Computed values

When the (010) surface of K2AuCoO4 (Amm2) (4.4 Å film) is calculated with HSE06 hybrid DFT, the surface formation energy is 0.2 J/m^2.
We ran GGA-PBEsol on Hg3SSe2 (100) (Cmc21) (6.4 Å film) and found that its surface formation energy is 0.2 J/m^2.
We ran GGA-PBEsol on TiZn3 (0001) (P63/mmc) (6.4 Å film) and found that its surface formation energy is 1.6 J/m^2.
When ZrNb3N4 (11-20) (P-6m2) (4.5 Å film) is calculated with r2SCAN meta-GGA, the surface formation energy is 2.6 J/m^2.